## γ′-Ni3Al (space group Pm-3m), at 12 GPa
DFT (r2SCAN) results
computed band gap: 0.00 eV
measured: Ni3Al (Cu3Au type, Pm-3m) at ambient pressure: band gap 0 eV (a metal, no gap)